At the HSE06-D3(BJ)//r2SCAN+rVV10 level, the reaction Ru(dmbd)(CO)3 → RuC9H10O3* (in which its C bonds to the surface's O; Ru(dmbd)(CO)3 = tricarbonyl(2,3-dimethylbutadiene)ruthenium) on clean, unfunctionalized surface of amorphous HfO2 (lateral cell area: 1.19 nm²) (remark: not checked against measurements; one patch of a glass that a learned potential made) shows a reaction energy (from the separated reactants to the adsorbed products) of -1.64 eV.

According to optB88-vdW//r2SCAN+rVV10, the reaction InCp → In* + C5H5* (InCp = (cyclopentadienyl)indium) at a full inhibitor layer of (dimethylamino)trimethylsilane (bound by SiMe3(NMe2) → SiC5H14N* + ½ H2; 2.0 per nm²) on bare Mo(110) surface (lateral cell area: 1.54 nm²) (remark: not checked against measurements; the inhibitors move aside, over an unknown barrier) has a reaction energy (from the separated reactants to the adsorbed products) of -1.62 eV.

At the optB88-vdW//r2SCAN+rVV10 level, the reaction Ru(chd)(CO)2* + H2 → Ru(chd)(CO)(H2)* + CO on amorphous MoO3 with 4.1 OH per nm² (a model of molybdenum's native oxide), carrying the product of Ru(chd)(CO)3 → Ru(chd)(CO)2* + CO (1.46 nm² cell) (remark: not checked against measurements; one patch of a glass that a learned potential made; the precursor's own reaction is doubtful) shows a reaction energy (from the separated reactants to the separated products) of 1.27 eV.

At the rev-vdW-DF2//r2SCAN+rVV10 level, the reaction Mo(PhEt)(PhEt·H)* + H2 → MoH(PhEt)* + PhEt·H2 on β-Si3N4(0001) with 6.0 OH and 6.0 NH per nm², carrying the product of O-H* + Mo(PhEt)2 → O-Mo(PhEt)(PhEt·H)* (1.50 nm² cell) (remark: not checked against measurements; the reference surface relaxed to a lower form; the slab has a lower form; the surface rearranged as it relaxed) shows a reaction energy (from the separated reactants to the adsorbed products) of 0.68 eV, a reaction energy (from the separated reactants to the separated products) of 0.91 eV and a desorption energy of the gaseous product of 0.22 eV.